| Compound | Space group | Case | Functional | Defect's formation energy in mid-gap, under the growth that favours it [eV] |
|---|---|---|---|---|
| GaAl6Sb7 | R3 | interstitial H | the study of a defect (r2SCAN+rVV10, against HSE06's band edges) | 1.65 |